Simulation summary

compound; space group; functional; V/N [A^3/atom]
Ag5PS4I2; No. 38; PBE; 25.0
ordered Ge1.5Si1.5N4; No. 166; LDA; 9.1